Simulation summary

When Gd on Cd's site in Mg3CdTe4 (P-43m) (an ordered alloy) is calculated with r2SCAN+rVV10, the gadolinium Bader net charge at a total defect charge of +1 is 1.76 e.